Simulation summary

When Sr3Ga2O6 (space group P1) is calculated with r2SCAN, the crystal density is 4.64 g cm⁻³, the energy above the convex hull of competing phases is 35 meV/atom and the cohesive energy Ec is 5.16 eV/atom.
We ran r2SCAN on LuNbSi (space group P4/nmm) (remark: the magnetic order is undecided) and found that its total magnetic moment per atom is 0.20 μ_B/atom.
When the F interstitial (F_{i}) in orthorhombic Mo2C is calculated with r2SCAN, the binding energy for single-F insertion is -0.18 eV, the volume change on inserting one F atom is 10.0 Å^3 and the net spin moment change of the simulation cell after inserting one fluorine atom is 0.00 μB.
We ran r2SCAN on ZnHfN2 (space group P3m1) (remark: no self-trapped carrier was found) and found that its hole self-trapping energy is 0.00 eV.
We ran r2SCAN on Y6Mg5Sn (space group Cmmm) and found that its mean atomic volume is 27.2 Å³ per atom.
When SrSmAlO4 (space group Cmcm) is calculated with HSE06 (remark: 4f levels left out), the calculated lowest direct bandgap is 4.59 eV and the calculated band gap in the presence of spin-orbit coupling is 4.59 eV.
We ran r2SCAN on ZnAlSbTe (space group R3m) and found that its crystal density is 4.88 g cm⁻³, its energy above the convex hull of competing phases is 9 meV/atom and its cohesive energy Ec is 2.87 eV/atom.
When the (023) surface of ZrTi2N4 (space group Cmcm) is calculated with r2SCAN, the work function Φ is 5.72 eV.
We ran HSE06 on Mg2Al2Te2S3 (space group P-3m1) and found that its calculated lowest direct bandgap is 3.66 eV and its calculated band gap in the presence of spin-orbit coupling is 2.68 eV.
We ran r2SCAN on Ta2MoN2 (space group P4/nmm) and found that its total magnetic moment per atom is 0.00 μ_B/atom.
When Y32AlN32 (space group P-43m) (no spin) is calculated with r2SCAN, the mean atomic volume is 14.6 Å³ per atom.
We ran r2SCAN on the ordered CdTe0.2Se0.8(101) surface (space group I-4m2) and found that its specific surface energy is 0.40 J/m^2.
When the TiGeSi(010) surface (space group C2/c) is calculated with r2SCAN, the work function Φ is 4.61 eV.
When CdGaON (space group Pna2_1) is calculated with r2SCAN+rVV10, the total magnetic moment per atom is 0.00 μ_B/atom.
We ran r2SCAN+U on TiV3O9 (space group C2/m) and found that its calculated lowest direct bandgap is 0.86 eV.
When the (110) surface of ScRh2Sb (space group Fm-3m) (slab: large) is calculated with BEEF-vdW, on RPBE's structures, the BEEF-vdW oxygen adsorption energy E_ads is -0.92 eV.